Simulation summary

formula; space group; system; theory; remark; result
AgAlGeSe4; I-4; As replacing Se (As_Se), 1-in-20 replacement; r2SCAN; -; substitution energy E_sub 1.6 eV
CdSnCl6; R-3; -; HSE06; -; "calculated widest gap in the density of states around EF 3.282 eV; calculated energy gap between occupied and unoccupied states 3.282 eV"
Co5Cu2; P3m1; Pt replacing Co (Pt_Co) (site 10 of 10), 3.33% Pt doping; PBEsol; -; "mean density of states in a window of roughly ±0.4 eV centred on EF 0.868 states/eV per atom; degree of spin polarisation around EF -48.03 %; net magnetic moment of the simulation cell (spin only) 45.45 μB; largest local magnetic moment (spin contribution) 1.634 μB"
Pb5CdS6; P-3m1; neutral antisite Cd on the Pb sublattice (Cd_Pb) (site 3 of 3), supercell size: 36 atoms; AK13; -; "calculated widest gap in the density of states around EF 1.928 eV; calculated energy gap between occupied and unoccupied states 1.928 eV"
ordered GaAs0.8Sb0.2; I-4m2; -; HSE06; -; calculated Eg 0.9 eV
Ir2AuSi2; I4/mmm; (101) surface, 6.9 Å film; HSE06; -; E_vac − EF 4.5 eV
half-Heusler ScNiBi; F-43m; (110) surface, 4.4 Å film; PBEsol; -; ionization potential 3.9 eV
CaMg2S3; P-3m1; -; PBEsol; -; atomic volume 19 Å³/atom
AgHg2AlTe4; I-42m; Ga replacing Hg (Ga_Hg), 1-in-8 replacement; PBEsol; doubtful; "net magnetic moment of the simulation cell (spin only) 0.236 μB; largest local magnetic moment (spin contribution) 0.041 μB"
ordered Cd0.2Zn0.8S0.4Te0.6 (11-20); R3m; slab thickness = 6.2 Å; HISS+SOC; -; calculated minimum vertical band gap 2.875 eV
Cu2ZnSnS4; I-42m; Mo replacing Zn (Mo_Zn), 1-in-5 replacement; PBEsol; doubtful: the moment doesn't fit the electron count, so bands are partly filled on this k-mesh; "net magnetic moment of the simulation cell (spin only) 1.05 μB; largest local magnetic moment (spin contribution) 0.594 μB"
Ir4AgRh2; Amm2; -; r2SCAN; -; atomic volume 14 Å³/atom